DFT results

crystal, symmetry, system, theory, result
Al1 Cu4 In3 Se8, "P1, #1", -, r2SCAN+rVV10, formation energy -0.58 eV per atom
Bi1 Li12 Nb3 O16, "R3m, #160", (11-20) surface plane, r²SCAN, surface energy 0.92 J/m²